First-principles data

A molybdenum substitutional on aluminum (Mo_Al) in Al3 Ni2 (P-3m1) (lowest-energy inequivalent site) was studied in optB86b-vdW on r²SCAN geometries (remark: not checked against measurements), where its Mo impurity formation energy, referenced to bulk Mo and bulk Al equals 2.38 eV.